Calculations on rhombohedral MgInAlO<sub>4</sub> (No. 160) with DFT-PBEsol yield a formation energy from the elements of -2.45 eV per atom. Calculations on monoclinic AgAlTe<sub>2</sub> (No. 6) with DFT (LDA) (remark: doubtful: it includes the strain energy of another functional's geometry) yield a formation energy from the elements of 0.04 eV per atom.